First-principles data

Crystal & System & Method & Calculated band gap [eV] & lab value \\
\hline
tetragonal rutile SnO2 & -0.8% biaxial strain parallel to (001) & HSE06@PBE & 2.8 & SnO2 (P42/mnm): band gap 3.7 eV (n-type) \\